Calculated properties

With hybrid DFT (HSE06), we obtain for Cu2PtRuZn (C2) an energy of formation of 0.01 eV/atom.

Calculations on a (11-20)-oriented GaPt3Sc4 surface (R-3m) (6.9 Å thick) with DFT (PBEsol) yield a density of states within about 0.2 eV of the Fermi level of 0.678 states/eV per atom.

With PET-OMAD-S (machine-learned potential), we obtain for Pt3Sc2Zn3Zr (Amm2) a bulk modulus of 132 GPa.

Calculations on Zn_Si (9-fold site) in Rh3ScSi7 (R-3c) (1 out of 28) with vdW-DF2 yield a density of states within about 0.4 eV of the Fermi level of 0.155 states/eV per atom.

Calculations on Cu substituting for Pt (14-fold site) in Pt3NiAl4 (P4/mmm) (1 in 12) with r2SCAN+rVV10 yield a substitution energy of 1.01 eV.

Calculations on Au_La^0 in AuLa2Pd3Sb4 (P-4m2) (supercell of 30 atoms) with rMS-RPBEl yield a density of states within about 0.4 eV of the Fermi level of 0.369 states/eV per atom.

Calculations on a (0001)-oriented Rh3Ru surface (P63/mmc) (6.5 Å thick) with GAM yield a calculated band gap of 0.00 eV.

With DFT (r2SCAN), we obtain for Cd3S2SeTe3Zn3 (Pm) an energy of formation of -0.66 eV/atom.